{"formula": "gaseous MoCl3(NH2)", "case": "name: amidotrichloromolybdenum", "xc": "CCSD(T)//ωB97X-D3(BJ)", "remark": "not checked against measurements", "vertical ionization energy [eV]": 8.20, "adiabatic ionisation potential (AIP) [eV]": 7.97, "electron affinity E(optimized neutral) − E(optimized anion) [eV]": 2.45, "vertical photodetachment energy of the anion [eV]": 3.30}